Within EAM (force field), CoAgCu (#156) is found to have a Voigt–Reuss–Hill shear modulus of 38.63 GPa, a modulus of elasticity (Hill average) of 105.7 GPa, a second-order elastic constant C11 of 199.2 GPa, a second-order elastic constant C12 of 105.2 GPa, a second-order elastic constant C13 of 93.61 GPa and a second-order elastic constant C33 of 219.0 GPa.
Within PBEsol, Ga2AlBN4 (#156) is found to have a cell volume per atom of 10 A^3/atom.
Pb2Nb2O7 pyrochlore was studied in PBEsol (remark: doubtful: it includes the strain energy of another functional's geometry), where its heat of formation equals -2.2 eV per atom.
Eu2Ni2Ga (#55) was studied in PBE+U, where its largest on-site spin moment equals 6.730 Bohr magnetons.
WMo4S10 (#8) (+1% biaxial strain in the (100) plane) was studied in GFN1-xTB (tight binding) (remark: doubtful), where its me* equals 0.80 m_0.
Fe2Pt3Ni3 (P4mm) (+2% biaxial strain in the (001) plane, other dimensions held) was studied in PBEsol, where its electronic DOS in a window of about ±0.2 eV centered on the Fermi energy equals 0.925 states/eV per atom, its spin polarization ratio near the Fermi energy equals -55.01 %, its largest on-site spin moment equals 3.092 Bohr magnetons, its total energy per atom referenced to zero strain equals 15.42 meV per atom and its average of the two in-plane principal stresses (tension taken as positive) equals 9.540 GPa.
PbSnPSb (R3m) was studied in PBE+D3(BJ), where its cell length a equals 4.299 Å, its lattice constant c equals 26.93 Å, its mass density equals 5.531 g cm⁻³ and its nearest-neighbor distance averaged over all atoms equals 2.648 Å.
Li2MnF6 (#136) (-2.4% biaxial strain in the (001) plane) was studied in RPBE, where its hole conductivity effective mass (directional harmonic mean) equals 6.022 m_0 and its largest on-site spin moment equals 2.641 Bohr magnetons.